Computed values

r²SCAN run on Si5C2Sn3 (space group Cm) finished: density of states within about 0.2 eV of the Fermi energy = 0.180 states/eV per atom